Within r2SCAN-D4//ωB97X-D3(BJ), the gas-phase dissociative electron attachment e⁻ + RuBr2(CO)3 → RuBr(CO)3⁻ + Br (remark: not checked against measurements) is found to have a thermochemical threshold energy at 0 K of -0.29 eV.

Cl-atom loss on electron ionization of gaseous NiOCl (products: NiO⁺ + Cl + 2 e⁻) was studied in ωB97M-V//ωB97X-D3(BJ) (remark: not checked against measurements), where its thermochemical threshold energy at 0 K equals 12.67 eV.

the gas-phase dissociation AlH(AsH3)⁺ → AlH⁺ + AsH3 was studied in ωB97M-V//ωB97X-D3(BJ) (remark: not checked against measurements), where its dissociation energy at 0 K equals 1.22 eV.

Within one-shot HSE06 on r2SCAN+rVV10 orbitals and geometries, a freestanding (100)-oriented brookite (Pbca) TiO2 film 6 cation layers thick (indexed on a 9.2 × 5.4 × 5.1 Å cell, bare) (remark: not checked against measurements; these methods wrongly put other TiO2 phases below rutile) is found to have an energy relative to the bulk rutile (P42/mnm) phase of 239.7 meV per cation and an energy of the crystal that it was cut from relative to the bulk rutile (P42/mnm) phase of -42.7 meV per cation.

The reaction [S]* + AlMe2(OiPr) → Me* + [S]AlMe(OiPr)* (AlMe2(OiPr) = isopropoxodimethylaluminium) at a full inhibitor layer of butanethiol (bound by BuSH → C4H9* + S* + ½ H2; 2.7 per nm²) on W (110), bare (1.48 nm² cell, gas at 10 Pa) was studied in transition-state theory on rev-vdW-DF2//r2SCAN+rVV10 (remark: not checked against measurements; an unconfirmed saddle; with estimated vibrations), where its log10 of the rate constant of the reaction from the adsorbed state in s⁻¹ (250 °C) equals 4.4.

Within hybrid DFT (HSE06), N on O's site in amorphous In-Ga-Zn oxide (In:Ga:Zn = 5:1:6) (at an O site originally bonded to Zn at 1.90 Å, Zn at 1.93 Å, In at 2.09 Å) (remark: a learned potential made the glass; not checked against measurements, and a related check on crystals missed; the RPA puts such levels lower in energy; one site in one model) is found to have a transition level below conduction band (+1/-1) of 0.65 eV.

Within r2SCAN-D4//ωB97X-D3(BJ), the reactant complex of the gas-phase abstraction MoHCp(CO)3 + OH → MoCp(CO)3 + H2O (doublet) (remark: not checked against measurements) is found to have an enthalpy at 298 K relative to the separated reactants of -63.1 kJ/mol.

a Ge dangling bond (back-bonds to two Ge and one Si) near the interface of SiO2 on strain-relaxed Si0.25Ge0.75(001) (0.5 Å into the Si0.25Ge0.75 from interface 2, total charge 0, reaction: Ge• + H2 → Ge-H + H) was studied in HSE06 + transition-state theory with a kT/h prefactor (remark: one path at one site in one model; the released atom ends up bonded, not free; the reactants have a lower arrangement; this method missed its lab check), where its log10 of the zero-point-corrected forward rate per second (at 125 °C) equals 9.4 and its log10 of the zero-point-corrected forward rate per second (at 400 °C) equals 11.1.

Within HSE06 on r2SCAN geometries, an O atom (of a hydroxyl; neighbours Ga at 1.87 Å (which has 4 O), Zn at 2.09 Å (5 O), Ga at 2.29 Å (5 O); H at 0.980 Å; 0.98 Å from the defect) at interstitial H (charge -1; as a hydroxyl; nearest metals Ga at 2.3 Å, Ga at 2.3 Å, Zn at 2.4 Å, Zn at 2.5 Å and In at 3.2 Å) in a-InGaZnO4 obtained at a quenching rate of 270 K ps⁻¹ (remark: such values missed their lab check; a learned potential made the glass; metals trap two of the electrons, and in HSE06 such forms are almost never as stable as charge +1; includes a lasting rearrangement of the glass) is found to have a quadrupole coupling C_Q of ¹⁷O of -4.74 MHz and a field-gradient asymmetry η of 0.82.

single Pt atom on freestanding pristine monolayer MoSe2 in the 1H phase was studied in r2SCAN+rVV10 (remark: this method missed its lab check), where its binding energy (at its deepest site, against the free atom, positive if bound) equals 2.99 eV and its energy relative to bulk Pt (at its deepest site) equals 3.12 eV.

Within optB88-vdW//rev-vdW-DF2, Mo(N(CH3)2)4 adsorbed on Mo/Si-terminated tetragonal MoSi2(110) (remark: the same calculation in rev-vdW-DF2 missed its lab check) is found to have an adsorption energy (negative if bound) of -4.09 eV and a formation energy (against Mo(s), CH4(g), NH3(g) and H2(g)) of 4.74 eV.

Within r2SCAN+rVV10, the reaction O-H* + MoO2Cl2 → O-MoO2Cl* + HCl at a full inhibitor layer of ethanol (bound by EtOH + OH* → C2H5O* + H2O; 3.4 per nm²) on OH-terminated a-WO3 (4.1 OH/nm²) as a model for tungsten native oxide (1.46 nm² cell) (remark: one patch of a glass that a learned potential made) is found to have a Bader charge of the reacting H atom at the transition state of 0.56 e, a Bader charge of the reacting Mo atom at the transition state of 2.56 e and a Bader charge of the reacting Cl atom at the transition state of -0.67 e.

Within hybrid DFT (HSE06), an O vacancy decorated with NH near the interface of amorphous HfO2 on amorphous InGaZn4O7 (0.2 Å into the amorphous HfO2 from interface 1) (remark: one site in one model; the defect moves or rebonds away from this site; a lower structure may be missing; the passivant doesn't stay bonded at the defect; includes a wider rearrangement of the stack; not checked against measurements) is found to have a passivation reaction energy (negative if exothermic) exchanging atoms with N2 molecules and H2 molecules (Fermi level at mid-gap of amorphous InGaZn4O7) of 1.68 eV and a passivation reaction energy (negative if exothermic) from NH3, releasing H2 (Fermi level at mid-gap of amorphous InGaZn4O7) of 2.79 eV.

Within ωB97M-V//ωB97X-D3(BJ), the gas-phase dissociation ZrF2(NMe2)⁺ → ZrF(NMe2) + F⁺ (remark: not checked against measurements; a ground state's spin is unsure) is found to have a dissociation energy at 0 K of 17.83 eV.

an O vacancy at the 180° domain wall on (010) in polar orthorhombic (Pca2₁) HfO2 (with the tetragonal pattern kept and the polar layers in register, charge 0, defect at (0.25, 0.25, 0.25) of the non-polar parent's cell, 4-fold O site, one defect per 53 Å² of wall, wall moving with oxygen staying in its cation tetrahedron) was studied in r2SCAN on r2SCAN+rVV10 geometries (remark: not checked against measurements), where its barrier for the wall to step through the defect (easier direction) equals 0.245 eV, its barrier for the wall to step through the defect (harder direction) equals 0.319 eV, its highest overall climb for the wall to pass the defect (easier direction) equals 0.330 eV, its highest overall climb for the wall to pass the defect (harder direction) equals 0.330 eV and its barrier for the same area of wall without the defect equals 0.282 eV.

The reaction Mo-[C3H7Si]* + MoCl5 → Mo-MoCl4* + [C3H7Si]Cl at a full inhibitor layer of trichloro(propyl)silane (bound by Si(nPr)Cl3 → SiC3H7* + 3 Cl*; 2.0 per nm²) on Mo (110), bare (1.54 nm² cell) was studied in r2SCAN+rVV10 (remark: not checked against measurements; other bonds change too), where its reaction energy (from the separated reactants to the adsorbed products) equals -1.79 eV and its reaction energy (from the separated reactants to the separated products) equals 0.31 eV.